With r2SCAN+rVV10, we obtain for Na$_3$RuBr$_7$ (Cm) a net magnetic moment of 0.00 μB/atom.